Calculated properties

Formula & Functional & Segregation energy per defect [eV] & Boundary energy [J/m²] & Excess volume [Å] & Specific resistance [fΩ m²] \\
\hline
Cu Σ5(310) grain boundary with S at interstitial site 2 & r²SCAN & -0.97 & 0.199 & 1.04 & 0.8918 \\